MgLa₂CoAg [P4/mmm] | mBEEF | average DOS within approximately ±0.2 eV of the Fermi level: 0.621 states/eV per atom
Ti₃Au₃Zn₃Al₂Ga [P1̄] | optB88-vdW | average DOS within approximately ±0.4 eV of the Fermi level: 0.619 states/eV per atom
BiAsS [Pnma] | r²SCAN | heat of formation: -0.18 eV atom⁻¹
Pb₅HgS₄Se₂ [P6̄m2] | HSE | heat of formation: -0.38 eV atom⁻¹
Ni₂Au [P3̄m1] | r²SCAN | incompressibility: 179 GPa
Ca2SrUO6 [R-3] | GGA-PBEsol | cell volume per atom: 15.5 Å³/atom
CoIr₃ [Pm3̄m], under biaxial strain of -2.4% in the (001) plane | PBEsol+DMFT | max. long-lived d moment (PM state): 0.407 Bohr magnetons | max. instantaneous d moment: 1.550 Bohr magnetons | quasiparticle mass enhancement: 1.224
MgPd₄Ag₄ [I4/mmm], under biaxial strain of -1.5% in the (110) plane | r²SCAN | cell volume per atom: 15.9 Å³/atom
ordered Mg₀.₅Cd₀.₅Te [Amm2] | PET-MAD-S 1.6 (machine-learned potential) | Hill-averaged shear modulus GH: 7.85 GPa | aggregate Young's modulus Y (VRH): 20.87 GPa | Poisson's ratio (Voigt–Reuss–Hill average): 0.330 | polycrystalline P-wave velocity: 2.571 km/s | aggregate shear-wave velocity VS: 1.296 km/s | θD^el: 132.5 K
Cd2ZnC10N4O8H14Cl4 [P-1] | GGA-PBEsol | lowest zone-center optical phonon frequency (negative if imaginary): 44.62 cm-1
FeTi₂S₄ [Fd3̄m], under 2 GPa pressure | optB88-vdW | average DOS within approximately ±0.4 eV of the Fermi level: 0.917 states/eV per atom | largest local magnetic moment (spin contribution): 2.696 Bohr magnetons
CuMo₈ [I4/mmm], ε_[110] = +0.5%, uniaxial | GGA-PBEsol | average DOS within approximately ±0.2 eV of the Fermi level: 0.786 states/eV per atom | E_strain: 0.251 meV per atom | uniaxial normal stress (compression negative): 1.112 GPa